compound	system	functional	remark	reaction energy (each species adsorbed separately) [eV]
CC(O)CO(a) → CC(C)O(a) + O(a) on the Ir(100) facet	-	rev-vdW-DF2	not checked against measurements	0.37
the reaction CH3CO* → CH3* + CO* on Rh(111) precovered with 11.9 O per nm²	1.01 nm² cell	r2SCAN+rVV10//rev-vdW-DF2	not checked against measurements; the slab's lower magnetic state isn't used	-0.50